Mo(110) with one threefold-site O atom per two top-layer Mo atoms (2×1 periodicity), surface Mo atom (bonded to 2 O and 10 Mo, and to C of the adsorbate; 1.0 Å below the adsorbate-free surface's top heavy atom) beside reacted Hf(MeCp)2Me(OMe) (split into C13H17HfO (on Mo and O) and CH3 (on Mo)), adsorption density 0.55 nm⁻²
functional: r2SCAN+rVV10
remark: other products may be lower
minimum Mo–O bond length: 2.09 angstrom
longest Mo–O bond length: 2.17 angstrom
shortest Mo–Mo bond length: 2.57 angstrom
max. Mo-Mo bond distance: 3.21 angstrom
Mo–C(ads) bond length: 2.46 angstrom